| Compound | Symmetry | Method | Remark | Magnetic moment per atom [Bohr magnetons per atom] |
|---|---|---|---|---|
| lanthanum terbium osmium silicide LaTb₁₈Os₃₅Si₃₆ | #5 | r²SCAN | 4f moments left out | 0.0 |
| barium bismuth oxide Ba₃Bi₂O₈ | #166 | HSE | - | 0.0 |
| InAl2N3 | Cmc21 | LDA | - | 0.0 |
| molybdenum cobalt silicide Mo₁₁CoSi₂₄ | #1 | r2SCANh | - | 0.0 |